First-principles data

At the r2SCAN with the coupling to phonons level, C2Y3 (P-3m1, No. 164) shows a Sommerfeld coefficient γ in r2SCAN, with any correction for spin-orbit coupling of 4.44 mJ/(mol K²).